Simulation summary

Q: What does PET-OMat-S (machine-learned potential) give for a palladium dopant on a rhodium site (next to 2 Al and 10 Rh) in AlRh7 [#225] (1 in 28)?
A: The substitution energy is 0.1 eV.

Task: estimate the DFT-PBEsol result for a germanium dopant on a phosphorus site in Cu3PS4 (copper thiophosphate) [#121] (1 in 4).
Answer: substitution energy -0.3 eV